{"formula": "non-crystalline InGaZnO4", "case": "O atom (bonded to 2 In and 1 Ga; 3.08 Å from the defect) at interstitial H (charge -1; as a hydroxyl; nearest metals Zn at 2.4 Å, Ga at 2.6 Å, In at 2.6 Å, In at 2.9 Å and Zn at 3.2 Å)", "xc": "HSE06 on r²SCAN geometries", "remark": "such values missed their lab check; a learned potential made the glass; it may ionize in a larger cell; metals trap two of the electrons, and in HSE06 such forms are almost never as stable as charge +1; includes a lasting rearrangement of the glass", "C_Q(¹⁷O) [MHz]": 3.84}